Computed values

crystal  symmetry  system  theory  remark  result
ordered InAs0.75Sb0.25  #160  Cd substitutional on In (CdIn) (site 1 of 4), 25% Cd substitution  LDA  doubtful  total spin magnetic moment of the cell 0.150 Bohr magnetons; maximum spin magnetic moment on a single atom 0.124 Bohr magnetons
CdS  I-4m2  Mn substituting for Cd, under +2% of biaxial strain in the (001) plane, 25% Mn  PBEsol+U  -  total spin magnetic moment of the cell 5 Bohr magnetons; maximum spin magnetic moment on a single atom 4.519 Bohr magnetons
In2GaN3  #156  Zn substitutional on In (ZnIn) (site 1 of 2), 1/8 substitution  PBEsol  doubtful  total spin magnetic moment of the cell 0.146 Bohr magnetons; maximum spin magnetic moment on a single atom 0.020 Bohr magnetons
α-Si3N4  -  O substitutional on N (ON) (site 2 of 4), 1/16 substitution  PBE  doubtful  total spin magnetic moment of the cell 0.405 Bohr magnetons; maximum spin magnetic moment on a single atom 0.035 Bohr magnetons
m-HfO2  -  N substitutional on O (NO) (4-fold site), 1/16 substitution  PBEsol  -  total spin magnetic moment of the cell 1 Bohr magnetons; maximum spin magnetic moment on a single atom 0.503 Bohr magnetons
CuIn2O4  #141  Ge substitutional on In (GeIn), 1/8 substitution  HSE03  -  total spin magnetic moment of the cell 3.001 Bohr magnetons; maximum spin magnetic moment on a single atom 0.641 Bohr magnetons
InAl5N6  Cm  neutral Al vacancy (site 3 of 5), 24-atom cell  r²SCAN  doubtful  total spin magnetic moment of the cell 2.999 Bohr magnetons
InAlO3  #194  Mg substitutional on Al (MgAl), 1/6 substitution  r²SCAN+D3(BJ)  -  total spin magnetic moment of the cell 1 Bohr magnetons; maximum spin magnetic moment on a single atom 0.140 Bohr magnetons
PbHgS2  R3m  Cu substituting for Hg, 1 in 7  rev-vdW-DF2  -  total spin magnetic moment of the cell 1.001 Bohr magnetons; maximum spin magnetic moment on a single atom 0.230 Bohr magnetons
ordered Mg0.8Zn0.2O  #166  neutral vacant Mg site (VMg) (site 2 of 2), calculated in a cell of 40 atoms  PBE  doubtful  total spin magnetic moment of the cell 1.996 Bohr magnetons
Bi2TiWO8  #5  N substitutional on O (NO) (site 4 of 4), 12.5% N substitution  vdW-DF  -  total spin magnetic moment of the cell 1 Bohr magnetons; maximum spin magnetic moment on a single atom 0.770 Bohr magnetons
Sr2CaF6  #164  neutral vacant Sr site (VSr), calculated in a cell of 36 atoms  PBE  -  total spin magnetic moment of the cell 2 Bohr magnetons; maximum spin magnetic moment on a single atom 0.224 Bohr magnetons
ordered Mg0.5Cd0.5Te  #115  Bi substitutional on Mg (BiMg), 1/8 substitution  PBEsol  doubtful  total spin magnetic moment of the cell 0.913 Bohr magnetons
Sc2GaAlO6  #146  Zn substitutional on Ga (ZnGa), 1/4 substitution  r²SCAN+D3(BJ)-ATM  -  total spin magnetic moment of the cell 1 Bohr magnetons; maximum spin magnetic moment on a single atom 0.124 Bohr magnetons
HfZrSi2O8  #119  neutral vacant Si site (VSi) (site 2 of 2), calculated in a cell of 36 atoms  PW91  -  total spin magnetic moment of the cell 4 Bohr magnetons; maximum spin magnetic moment on a single atom 0.803 Bohr magnetons
Al3V3N8  #146  C substitutional on N (C_N) (next to 3 Al), 12.5% C substitution  HSEsol  -  total spin magnetic moment of the cell 0.999 Bohr magnetons; maximum spin magnetic moment on a single atom 0.360 Bohr magnetons
Zn2HgSeTe2  #156  Ga substitutional on Zn (GaZn) (next to 3 Se and 1 Te), 1/8 substitution  PBEsol  doubtful: the moment doesn't fit the electron count, so bands are partly filled on this k-mesh  total spin magnetic moment of the cell 0.555 Bohr magnetons; maximum spin magnetic moment on a single atom 0.127 Bohr magnetons
Li2TaNbO6  #146  Mo substitutional on Ta (MoTa), 1/4 substitution  PBEsol  -  total spin magnetic moment of the cell 0.998 Bohr magnetons
Ga4Al2N3P3  #156  Cd substitutional on Ga (CdGa) (site 1 of 4), 1/12 substitution  PBEsol  doubtful  total spin magnetic moment of the cell 0.112 Bohr magnetons; maximum spin magnetic moment on a single atom 0.015 Bohr magnetons
GeSi5  P3m1  neutral H interstitial, 24-atom cell  r²SCAN+rVV10  doubtful: the moment doesn't fit the electron count, so bands are partly filled on this k-mesh  total spin magnetic moment of the cell 0.726 Bohr magnetons; maximum spin magnetic moment on a single atom 0.118 Bohr magnetons
KNaMg2F6  P4/mmm  O substituting for F (2-fold site), 8.33% O  PBEsol  -  total spin magnetic moment of the cell 1 Bohr magnetons; maximum spin magnetic moment on a single atom 0.748 Bohr magnetons
HfSnS4  P3m1  Sb substituting for Sn, 11.1% Sb  PBE+D3(BJ)  doubtful: the moment doesn't fit the electron count, so bands are partly filled on this k-mesh  total spin magnetic moment of the cell 0.556 Bohr magnetons; maximum spin magnetic moment on a single atom 0.067 Bohr magnetons
Si2CO6  #5  B substitutional on C (BC), 25% B substitution  LDA  -  total spin magnetic moment of the cell 0.946 Bohr magnetons; maximum spin magnetic moment on a single atom 0.124 Bohr magnetons
LiTi3S6  P-3m1  V substituting for Ti (site 1 of 2), 1 in 12  HSE06  -  total spin magnetic moment of the cell 2.965 Bohr magnetons; maximum spin magnetic moment on a single atom 1.996 Bohr magnetons